Computed values

* NaLaTe<sub>2</sub> (R-3m), (10-10) facet, film 4.0 angstroms in thickness: DFT (r2SCAN) ionization energy 4.65 eV
* zinc-blende MgSe, In<sub>Mg</sub>, 1 in every 27 substituted: PET-OMat-S (machine-learned potential) substitution energy 1.93 eV
* CrI<sub>3</sub> (P3<sub>1</sub>12), isolated sheet, 1 layer thick: MACE-MPA-0+D3(BJ) (machine-learned potential) cleavage energy 0.27 J/m2
* ordered Mg<sub>0.5</sub>Zn<sub>0.5</sub>Se (R3m), (11-20) facet, film 8.3 angstroms in thickness: DFT (LDA) (remark: doubtful: it includes the strain energy of another functional's geometry) surface energy 0.50 J/m2
* ordered Al<sub>0.5</sub>In<sub>1.5</sub>SbBi (Fmm2): PBE+D3(BJ) density of states within about 0.2 eV of the Fermi level 0.283 states/eV per atom
* TaP (P-6m2), (11-20) facet, film 9.9 angstroms in thickness: SCAN density of states within about 0.2 eV of the Fermi level 0.384 states/eV per atom
* LiCaN (Pnma), (010) facet, film 7.3 angstroms in thickness: HSE06@PBE electron affinity 2.12 eV
* Ag3Cu3N2 (P-4m2), Pb substituting for Ag (site 2 of 2), 1 in 12: DFT (LDA) (remark: doubtful: it includes the strain energy of another functional's geometry) substitution energy 0.38 eV
* MgAg<sub>2</sub> (Cmcm), (001) facet, film 7.1 angstroms in thickness: DFT-PBEsol mean distance to the nearest neighbour 2.826 Å, distance between the film's outermost nuclei 5.092 Å, shortest distance between two atoms 2.814 Å
* BeCdHgSe<sub>3</sub> (P3m1), (11-20) facet, film 4.1 angstroms in thickness: DFT-PBEsol electron affinity 3.90 eV
* 2H-ZnS, (11-20) facet, film 11.3 angstroms in thickness: revTPSS (remark: doubtful: it includes the strain energy of another functional's geometry) surface energy 0.38 J/m2
* MgCuAl2 (Cmcm): r2SCAN+D3(BJ)-ATM density of states within about 0.4 eV of the Fermi level 0.245 states/eV per atom
* cubic Mg<sub>2</sub>Sn, (111) facet, film 7.8 angstroms in thickness: DFT (r2SCAN) ionization energy 3.58 eV
* Mn<sub>3</sub>Ge (Pm-3m): SCAN density of states within about 0.4 eV of the Fermi level 0.795 states/eV per atom, spin polarisation near the Fermi level -41.73 %, largest spin moment on one atom 2.281 μB; vs expt.: Mn3Ge (hexagonal, P63/mmc): ordered moment 2 μB (for Mn, neutron diffraction)
* ordered Sn<sub>0.5</sub>Ge<sub>0.5</sub>O<sub>2</sub> (Cmmm), (010) facet, film 6.6 angstroms in thickness: DFT-PBE ionization energy 7.90 eV
* Y<sub>2</sub>AlSi<sub>2</sub> (Immm), (100) facet, film 8.2 angstroms in thickness: DFT (r2SCAN) work function 3.65 eV